compound & system & theory & remark & cluster binding energy per atom vs. separated adatoms on the surface (positive = bound) [eV] & E$_{b}$/n relative to isolated gas-phase atoms (positive = bound) [eV] & binding energy relative to separate adsorbed clusters of 2 and 2 atoms (positive if bound) [eV] \\
\hline
Sb_4 cluster on the clean ZrN(100) surface & most stable cluster geometry obtained, surface reaction not included & r2SCAN+rVV10 & this method missed its lab check & -0.08 & 3.40 & 0.61 \\